Formula, Space group, System, Theory, Volume [Å^3/atom]
H2Ca2O3, P-3m1, uniaxial strain ∥ [11-20]: +0.8%, rev-vdW-DF2, 12.0